DFT results

compound & system & functional & remark & result \\
\hline
bare β-Si3N4(0001) & surface Si atom (bonded to 3 N, and to N of the adsorbate; 0.2 Å below the adsorbate-free surface's top heavy atom) beside reacted SiH2(NEt2)2 (split into C8H21N2Si (on N and Si) and H (on Si)), coverage 0.67 per nm² & r²SCAN on r²SCAN+rVV10 geometries & the surface is metastable, as it has a lower form; other products may be lower & Bader charge of Si (ground state) 3.02 e; Bader charge of Si (with the core hole, counting its charge) 2.85 e \\
4H-silicon carbide & O$_\text{C}$–Al$_\text{Si}$ complex, 4H polytype, charge -1, on the Si site with 4 C at 1.88 to 1.89 Å and the C site with 4 Si at 1.88 to 1.90 Å, atom: Si with 1 O at 1.75 Å and 3 C at 1.86 to 1.89 Å, 1.8 Å from the defect & r²SCAN & - & Bader charge of Si (ground state) 2.79 e; change in the Bader charge of Si (from the perfect crystal) 0.05 e \\
H-terminated Si$_{0.5}$Ge$_{0.5}$(100)-(2×1) (one H per dimer atom) & surface Si atom (bonded to Si and 2 Ge, and to Si of the adsorbate; level with the adsorbate-free surface's top heavy atom) beside the adsorbed product of the step Si-H* + SiH3(NiPr2) → Si-SiH3* + HNiPr2, adsorbed at a surface density of 0.82 × 10¹⁴ per cm² & r²SCAN on r²SCAN+rVV10 geometries & one random arrangement of the alloy; the product may have lower forms & Bader charge of Si (ground state) 0.15 e; Bader charge of Si (with the core hole, counting its charge) -1.09 e \\
SiO$_{2}$(101) (α-cristobalite, single SiOH: 4.9 nm⁻²) & Si atom (in a molecule with no bond to the surface; bonded to O and 3 C) of intact adsorbed SiMe3(OH), adsorbed at a surface density of 0.61 × 10¹⁴ per cm² & r²SCAN on r²SCAN+rVV10 geometries & - & Bader charge of Si (ground state) 2.89 e; Bader charge of Si (with the core hole, counting its charge) 2.18 e; adsorbate's gain of Bader electrons with the core hole (which overstates the charge transfer) 0.06 \\